- TaFeAl₂ (space group P1, triclinic): r2SCAN meta-GGA largest atomic moment 2.73 μB, magnetisation 0.18 T, size of the spin polarisation at Fermi level 8 %, lead of parallel spins over the best other order -25 meV per magnetic atom
- trivanadium heptoxide (V₃O₇) (space group C2/c, monoclinic): r2SCAN+U (remark: the magnetic order is undecided) largest atomic moment 0.71 μB, magnetisation 0.10 T, lead of parallel spins over the best other order 0.0 meV per magnetic atom
- PaMn3Ni2 (space group Amm2): r2SCAN meta-GGA largest atomic moment 3.40 μB, magnetisation 0.00 T, size of the spin polarisation at Fermi level 0.00 %, lead of parallel spins over the best other order -58 meV per magnetic atom
- YNiO(BO₃) (space group Pnma, orthorhombic): r2SCAN+U largest atomic moment 1.69 μB, magnetisation 0.00 T, lead of parallel spins over the best other order -4 meV per magnetic atom
- Cu₄FeGaRh₄O₁₁ (space group P3m1, trigonal): r2SCAN+U (remark: the magnetic order is undecided) largest atomic moment 3.62 μB, magnetisation 0.00 T
- CuSiF6·4H2O (space group P21/c): r2SCAN+U+rVV10 (remark: the magnetic order is undecided) largest atomic moment 0.78 μB, magnetisation 0.07 T, lead of parallel spins over the best other order 0.0 meV per magnetic atom
- Sr3NiO4 (space group I-43m): r2SCAN+U (remark: the magnetic order is undecided) largest atomic moment 1.69 μB, magnetisation 0.19 T, lead of parallel spins over the best other order 0.0 meV per magnetic atom
- Ba₃Ni₂O₅ (space group Cmcm, orthorhombic): r2SCAN+U largest atomic moment 1.52 μB, magnetisation 0.00 T, lead of parallel spins over the best other order -122 meV per magnetic atom
- CrIr2 (space group I4/mmm): r2SCAN meta-GGA largest atomic moment 2.47 μB, magnetisation 0.00 T, size of the spin polarisation at Fermi level 0.00 %, lead of parallel spins over the best other order -231.7 meV per magnetic atom
- SrCoSb₂S₅ (space group P2₁/c, monoclinic): r2SCAN meta-GGA largest atomic moment 2.32 μB, magnetisation 0.00 T, lead of parallel spins over the best other order -31 meV per magnetic atom
- Zn₃Fe₂Ga₄Te₁₂ (space group I4̄2m, tetragonal): r2SCAN+rVV10 largest atomic moment 3.41 μB, magnetisation 0.00 T, lead of parallel spins over the best other order -397 meV per magnetic atom
- ScWCu2C (space group P3): r2SCAN meta-GGA (remark: the magnetic order is undecided) largest atomic moment 0.37 μB, magnetisation 0.03 T, size of the spin polarisation at Fermi level 1 %
- NdRu₂O₅ (space group Pnma, orthorhombic): r2SCAN meta-GGA (remark: 4f moments left out; the magnetic order is undecided) largest atomic moment 0.30 μB, magnetisation 0.00 T, size of the spin polarisation at Fermi level 0.00 %, lead of parallel spins over the best other order -8 meV per magnetic atom
- Li7GaCr6O14 (space group R-3): r2SCAN+U largest atomic moment 2.42 μB, magnetisation 0.00 T, lead of parallel spins over the best other order -38 meV per magnetic atom
- Bi4IrO9 (space group R-3c): r2SCAN meta-GGA (remark: the magnetic order is undecided) largest atomic moment 1.05 μB, magnetisation 0.00 T
- CaCr₆Sn (space group P2₁/m, monoclinic): r2SCAN meta-GGA largest atomic moment 3.10 μB, magnetisation 0.00 T, size of the spin polarisation at Fermi level 0.00 %
- LaAuS (space group C2/m, monoclinic): r2SCAN+rVV10 (remark: the magnetic order is undecided) largest atomic moment 0.07 μB, magnetisation 0.01 T, size of the spin polarisation at Fermi level 3 %
- Au₂ScRuO₆ (space group C2, monoclinic): r2SCAN meta-GGA largest atomic moment 1.36 μB, magnetisation 0.00 T, size of the spin polarisation at Fermi level 0.00 %, lead of parallel spins over the best other order -36 meV per magnetic atom
- Sr₃Co₂O₅Br₂ (space group C2, monoclinic): HSE06+D3 largest atomic moment 2.81 μB, magnetisation 0.00 T, lead of parallel spins over the best other order -150 meV per magnetic atom
- Bi₂CoSnO₆ (space group P2₁/c, monoclinic): r2SCAN+U+rVV10 largest atomic moment 2.60 μB, magnetisation 0.00 T, lead of parallel spins over the best other order -3 meV per magnetic atom
- V₂Si₃C₃H₂S₄ (space group P3m1, trigonal): r2SCAN meta-GGA (remark: the magnetic order is undecided) largest atomic moment 0.74 μB, magnetisation 0.00 T, size of the spin polarisation at Fermi level 2 %, lead of parallel spins over the best other order -1 meV per magnetic atom
- Ni3Mn2NbO8 (space group C2/m): r2SCAN+U largest atomic moment 3.77 μB, magnetisation 0.53 T, size of the spin polarisation at Fermi level 100 %, lead of parallel spins over the best other order -22 meV per magnetic atom
- Sr2V3O9 (space group Cc): HSE06 hybrid DFT largest atomic moment 0.70 μB, magnetisation 0.00 T, lead of parallel spins over the best other order -3 meV per magnetic atom
- CaTcO₃ (space group Pnma, orthorhombic): SCAN largest atomic moment 1.52 μB, magnetisation 0.00 T, lead of parallel spins over the best other order -244 meV per magnetic atom